Q: What does BEEF-vdW on rev-vdW-DF2 geometries give for an ordered monolayer of the carboxylic acid C9H18O2 (R-COOH → RCOO* + H*, R = octyl, H* on a surface anion) on clean MgO(100) (remark: not checked against measurements; a small difference, which magnifies errors)?
A: The reaction energy per added molecule (on going from 3.25 to 3.79 per nm², negative if favourable) is -1.6 eV and the reaction energy per added molecule (on going from 3.79 to 4.55 per nm², negative if favourable) is -2.5 eV.

Q: What does r2SCAN+rVV10 on rev-vdW-DF2 geometries give for an ordered monolayer of the phosphonic acid C8H19O3P (R-PO(OH)2 → RPO3* + H2, R = octyl) on (111) face of bare aluminum (remark: not checked against measurements; a thicker slab binds a little more weakly; a small difference, which magnifies errors)?
A: The reaction energy per added molecule (on going from 3.63 to 4.15 per nm², negative if favourable) is -4.1 eV.

Task: estimate the optB88-vdW on rev-vdW-DF2 geometries result for an ordered monolayer of the phosphonic acid C11H26NO3P (R-PO(OH)2 → RPO3H* + H*, R = 11-aminoundecyl, H* on a surface anion) on clean GaN(10-10) (remark: not checked against measurements; a small difference, which magnifies errors; at one density or more, protons moved, so the layer isn't quite the equation's product).
Answer: reaction energy per added molecule (on going from 2.43 to 3.04 per nm², negative if favourable) -7.0 eV and reaction energy per added molecule (on going from 3.04 to 4.06 per nm², negative if favourable) -3.5 eV

Task: estimate the optB88-vdW on rev-vdW-DF2 geometries result for an ordered monolayer of the sulfonic acid C4H10O3S (R-SO3H → RSO3* + H*, R = butyl, H* on a surface anion) on clean RuO2(110) (remark: not checked against measurements; r2SCAN+rVV10's magnetism here may be an artefact; a small difference, which magnifies errors; at one density or more, without spin, though the layer may be magnetic).
Answer: reaction energy per added molecule (on going from 2.55 to 3.40 per nm², negative if favourable) -1.4 eV